Simulation summary

At the rVV10 level, C10H8 (P21/c) shows a shear modulus (Hill average) of 5.49 GPa, a Young's modulus (Hill average) of 14.29 GPa and a Poisson's ratio (Hill average) of 0.303.
At the PET-OMat-S (machine-learned potential) level, orthorhombic V2Pd2GeSi (Pmc21, no. 26) shows a shear modulus (Hill average) of 65.64 GPa, a Young's modulus (Hill average) of 170.9 GPa, a Poisson's ratio (Hill average) of 0.302, a longitudinal speed of sound in a polycrystal of 5.434 km/s, a transverse speed of sound in a polycrystal of 2.894 km/s and an elastic Debye temperature of 393.2 K.
At the SevenNet-0+D3(BJ) (machine-learned potential) level, triclinic C6H6Al2F2O4 (P-1, no. 2) shows a shear modulus (Hill average) of 11.93 GPa, a Young's modulus (Hill average) of 31.31 GPa and a Poisson's ratio (Hill average) of 0.312.
According to SevenNet-0 (machine-learned potential), orthorhombic Ga4Al3N3As4 (Imm2, no. 44) has a shear modulus (Hill average) of 27.90 GPa, a Young's modulus (Hill average) of 74.60 GPa, a Poisson's ratio (Hill average) of 0.337, a Vickers hardness (empirical estimate) of 4.213 GPa, a longitudinal speed of sound in a polycrystal of 4.897 km/s and a transverse speed of sound in a polycrystal of 2.429 km/s.
At the PET-OMat-S (machine-learned potential) level, Ag3NbS3Se (R3m) shows a shear modulus (Hill average) of 11.98 GPa, a Young's modulus (Hill average) of 30.78 GPa, an elastic constant C11 of 39.09 GPa, an elastic constant C12 of 14.54 GPa, an elastic constant C13 of 18.24 GPa and an elastic constant C33 of 33.59 GPa.
At the PET-OMat-S (machine-learned potential) level, tetragonal Zr5In2Cd (I4/mmm, no. 139) shows a shear modulus (Hill average) of 41.49 GPa, a Young's modulus (Hill average) of 108.1 GPa, an elastic constant C11 of 127.2 GPa, an elastic constant C12 of 74.99 GPa, an elastic constant C13 of 71.49 GPa and an elastic constant C33 of 133.3 GPa.
According to MACE-MPA-0 (machine-learned potential), cubic HfPdFeGa (F-43m, no. 216) (remark: not the ground state) has a shear modulus (Hill average) of 42.05 GPa, a Young's modulus (Hill average) of 114.4 GPa, an elastic constant C11 of 165.0 GPa, an elastic constant C12 of 121.6 GPa, an elastic constant C44 of 65.38 GPa and a Poisson's ratio (Hill average) of 0.360.
At the MACE-MPA-0 (machine-learned potential) level, V2CoNiSi2 (P-4m2) shows a shear modulus (Hill average) of 70.68 GPa, a Young's modulus (Hill average) of 188.1 GPa, an elastic constant C11 of 282.2 GPa, an elastic constant C12 of 127.7 GPa, an elastic constant C13 of 145.0 GPa and an elastic constant C33 of 267.1 GPa.
At the MACE-MPA-0 (machine-learned potential) level, cubic MgZr3As (Pm-3m, no. 221) shows a shear modulus (Hill average) of 29.84 GPa, a Young's modulus (Hill average) of 79.65 GPa, an elastic constant C11 of 198.8 GPa, an elastic constant C12 of 20.93 GPa, an elastic constant C44 of 11.29 GPa and a Poisson's ratio (Hill average) of 0.335.
According to LDA, tetragonal CsCdCl2Br (P4/mmm, no. 123) has a shear modulus (Hill average) of 17.42 GPa, a Young's modulus (Hill average) of 45.79 GPa, an elastic constant C11 of 75.29 GPa, an elastic constant C12 of 27.56 GPa and an elastic constant C13 of 22.36 GPa.
According to MACE-MPA-0 (machine-learned potential), tetragonal Pt2Au3 (I4/mmm, no. 139) has a shear modulus (Hill average) of 35.29 GPa, a Young's modulus (Hill average) of 98.93 GPa, an elastic constant C11 of 231.2 GPa, an elastic constant C12 of 117.6 GPa, an elastic constant C13 of 153.1 GPa and an elastic constant C33 of 195.9 GPa.
According to MACE-MPA-0 (machine-learned potential), Sc2AlSb (Cmcm) (on the lattice of Sc2SnSb) has a shear modulus (Hill average) of 31.87 GPa, a Young's modulus (Hill average) of 79.49 GPa, a Poisson's ratio (Hill average) of 0.247, a longitudinal speed of sound in a polycrystal of 4.862 km/s, a transverse speed of sound in a polycrystal of 2.818 km/s and an elastic Debye temperature of 319.8 K.
At the PET-OMat-S (machine-learned potential) level, tetragonal Mg2CdZn2Se5 (I-4m2, no. 119) shows a shear modulus (Hill average) of 19.14 GPa, a Young's modulus (Hill average) of 50.69 GPa, an elastic constant C11 of 79.50 GPa, an elastic constant C12 of 24.04 GPa, an elastic constant C13 of 40.06 GPa and an elastic constant C33 of 65.68 GPa.
At the PET-OMat-S (machine-learned potential) level, rhombohedral Hf2PtNiSi2 (R3m, no. 160) shows a shear modulus (Hill average) of 80.20 GPa, a Young's modulus (Hill average) of 205.6 GPa, an elastic constant C11 of 264.7 GPa, an elastic constant C12 of 110.1 GPa, an elastic constant C13 of 97.90 GPa and an elastic constant C33 of 271.5 GPa.
According to PET-OMAD-S (machine-learned potential), orthorhombic Y4SnPTe2 (Imma, no. 74) has a shear modulus (Hill average) of 35.68 GPa, a Young's modulus (Hill average) of 90.95 GPa, a Poisson's ratio (Hill average) of 0.274, a longitudinal speed of sound in a polycrystal of 4.424 km/s, a transverse speed of sound in a polycrystal of 2.466 km/s and an elastic Debye temperature of 272.8 K.
At the MACE-MPA-0 (machine-learned potential) level, hexagonal CsPdBr3 (P63/mmc, no. 194) shows a shear modulus (Hill average) of 4.11 GPa, a Young's modulus (Hill average) of 11.14 GPa, an elastic constant C11 of 19.86 GPa, an elastic constant C12 of 7.63 GPa, an elastic constant C13 of 6.80 GPa and an elastic constant C33 of 34.63 GPa.
At the SevenNet-l3i5+D3(BJ) (machine-learned potential) level, tetragonal Ba3Ga2O6 (I4/mmm, no. 139) shows a shear modulus (Hill average) of 45.35 GPa, a Young's modulus (Hill average) of 118.0 GPa, an elastic constant C11 of 140.4 GPa, an elastic constant C12 of 102.2 GPa, an elastic constant C13 of 57.37 GPa and an elastic constant C33 of 174.7 GPa.
At the SevenNet-0 (machine-learned potential) level, tetragonal Nb8Au (I4/mmm, no. 139) shows a shear modulus (Hill average) of 9.20 GPa, a Young's modulus (Hill average) of 27.14 GPa, an elastic constant C11 of 203.6 GPa, an elastic constant C12 of 159.2 GPa, an elastic constant C13 of 159.8 GPa and an elastic constant C33 of 205.4 GPa.
At the PET-OMAD-S (machine-learned potential) level, monoclinic Rh10TiGe5 (Pm, no. 6) shows a shear modulus (Hill average) of 68.07 GPa, a Young's modulus (Hill average) of 183.1 GPa, a Poisson's ratio (Hill average) of 0.345, a longitudinal speed of sound in a polycrystal of 5.143 km/s, a transverse speed of sound in a polycrystal of 2.503 km/s and an elastic Debye temperature of 349.4 K.
At the MACE-MPA-0 (machine-learned potential) level, tetragonal YCo2Al2 (I4/mmm, no. 139) shows a shear modulus (Hill average) of 46.43 GPa, a Young's modulus (Hill average) of 122.8 GPa, an elastic constant C11 of 169.4 GPa, an elastic constant C12 of 74.75 GPa, an elastic constant C13 of 93.43 GPa and an elastic constant C33 of 175.8 GPa.
At the PET-OMat-S (machine-learned potential) level, tetragonal Sc4CP2 (I4/mmm, no. 139) shows a shear modulus (Hill average) of 51.44 GPa, a Young's modulus (Hill average) of 132.0 GPa, an elastic constant C11 of 203.2 GPa, an elastic constant C12 of 26.61 GPa, an elastic constant C13 of 59.91 GPa and an elastic constant C33 of 219.5 GPa.
According to PET-OMat-S (machine-learned potential), tetragonal TaTiCo4Mo2 (P-4m2, no. 115) has a shear modulus (Hill average) of 58.55 GPa, a Young's modulus (Hill average) of 159.2 GPa, an elastic constant C11 of 282.4 GPa, an elastic constant C12 of 116.0 GPa, an elastic constant C13 of 166.6 GPa and an elastic constant C33 of 239.0 GPa.
According to MACE-MPA-0 (machine-learned potential), trigonal ZrTaGaC (P3m1, no. 156) has a shear modulus (Hill average) of 84.00 GPa, a Young's modulus (Hill average) of 212.2 GPa, an elastic constant C11 of 266.4 GPa, an elastic constant C12 of 99.96 GPa, an elastic constant C13 of 100.1 GPa and an elastic constant C33 of 216.6 GPa.
According to SevenNet-l3i5+D3(BJ) (machine-learned potential), KGdSeS (P2/m) has a shear modulus (Hill average) of 23.93 GPa, a Young's modulus (Hill average) of 60.43 GPa, a Poisson's ratio (Hill average) of 0.263, a longitudinal speed of sound in a polycrystal of 3.993 km/s, a transverse speed of sound in a polycrystal of 2.266 km/s and an elastic Debye temperature of 248.8 K.